We ran r2SCAN+rVV10 on an MFM capacitor at V = 0 (film: Pca21 ZrO2 (001), both electrodes: W (110)) (8 cation planes thick, bcc W strained to fit the film, abrupt single-domain model, polarization counted from cubic fluorite, with 1/2 O removed and 1/2 N added for each outermost cation at its top interface, polarized away from the top interface) (remark: not checked against measurements; includes any change in the interface's reconstruction) and found that its energy change from the stoichiometric interface (relative to O2 and N2 at 0 K, uncorrected) is 1.97 eV per O replaced.
We ran spin-polarized r2SCAN+rVV10 on geometries relaxed without spin on a shorted capacitor of polar (Pca21) Hf0.5Zr0.5O2 (001) between O-ended IrO2(100) electrodes (8 cation planes thick, ordered alloy, rutile IrO2 strained to fit the film, abrupt single-domain model, polarization counted from cubic fluorite, with 1/2 O removed and 1/2 F added for each outermost cation at its top interface, polarized away from the top interface) (remark: not checked against measurements; the reference film became distorted at an interface; includes any change in the interface's reconstruction) and found that its energy change from the stoichiometric interface (relative to O2 and F2 at 0 K, uncorrected) is -1.49 eV per O replaced.
We ran LDA on r2SCAN+rVV10 geometries on ferroelectric orthorhombic (Pca2_1) Hf0.5Zr0.5O2(001) sandwiched between short-circuited Si-terminated CoSi2(001) electrodes (8 cation planes thick, ordered alloy, fluorite-type CoSi2 strained to fit the film, abrupt single-domain model, polarization counted from cubic fluorite, with 1/2 O removed and 1/2 N added for each outermost cation at its top interface, polarized toward the top interface) (remark: not checked against measurements; the electrode is strained by up to 5.1%; includes any change in the interface's reconstruction) and found that its energy change from the stoichiometric interface (relative to O2 and N2 at 0 K, uncorrected) is 3.33 eV per O replaced.
When a shorted metal-ferroelectric-metal structure of Pca2_1 Hf0.5Zr0.5O2(001) with O-terminated RuO2(100) as top and bottom electrodes (8 cation planes thick, ordered alloy, rutile RuO2 strained to fit the film, abrupt single-domain model, polarization counted from cubic fluorite, with 1/2 O removed and 1/2 F added for each outermost cation at its top interface, polarized away from the top interface) is calculated with spin-polarized r2SCAN+rVV10 on geometries relaxed without spin (remark: not checked against measurements; an energy is sensitive to spin; the reference film became distorted at an interface; includes any change in the interface's reconstruction), the energy change from the stoichiometric interface (relative to O2 and F2 at 0 K, uncorrected) is -1.84 eV per O replaced.